bare Ru(0001) versus amorphous SiO2 with 4.1 OH per nm², initial uptake of pentakis(dimethylamido)tantalum after the inhibitor acetic acid (100 Pa; a layer with a one-molecule gap in each cell wherever it stays), precursor at 10 Pa by transition-state theory on optB88-vdW//r2SCAN+rVV10 (no better than guessing on published processes) (remark: r2SCAN+rVV10 missed its lab check on sticking probabilities; first steps on ideal surfaces, not a film's selectivity; one patch of a glass that a learned potential made; the slab has a lower form; this approach missed its lab check on selectivity; uptake on Ru(0001) is rough; uptake on SiO2 is rough) => log10 of the uptake rate ratio of Ru(0001) to SiO2 at 150 °C -23.5